First-principles data

rhombohedral MoSc$_{6}$O$_{12}$ (R$\bar{3}$, rhombohedral) was studied in DD-r2SCANH with spin-orbit coupling, where its computed energy band gap equals 4.33 eV.
monoclinic CdCu$_{2}$GeTe$_{2}$S$_{2}$ (C2, monoclinic) was studied in phonons at Γ and the response to a field (r2SCAN), where its static dielectric constant used in AMSET equals 14.1 and its effective polar-mode energy E$_{po}$ equals 24 meV.
tetragonal SnZn$_{2}$Se$_{4}$ (I$\bar{4}$2m, tetragonal) was studied in a fit to the RPA's screening (on r2SCAN's bands), where its inverse screening length equals 1.19 Å⁻¹.
Na2AsTe3 (P21/c) was studied in r2SCAN+rVV10, where its V/N equals 33.4 Å^3/atom.
The (112) surface of SrIr2GaSi (P4/nmm) was studied in DFT (r2SCAN), where its E$_{surf}$ equals 1.30 J m-2.
Cs2Ca2Be3F12 (P213) was studied in at 0 K, r2SCAN, where its max. clamped EO coefficient r$_{ij}$ equals 0.59 pm/V, its maximum clamped n³r/ε (ε along the applied field) equals 0.27 pm/V and its constant-strain EO figure of merit n³r in the most favorable direction equals 1.67 pm/V.
orthorhombic SnIn$_{4}$Te$_{7}$ (Pmn2$_{1}$, orthorhombic) was studied in strained cells' levels (r2SCAN, without spin-orbit coupling), where its electron deformation potential equals 2.2 eV.
tetragonal SnAg$_{2}$CaS$_{4}$ (I$\bar{4}$2m, tetragonal) was studied in r2SCAN+rVV10, where its modulus of elasticity in shear equals 8 GPa and its modulus of elasticity in tension equals 21 GPa.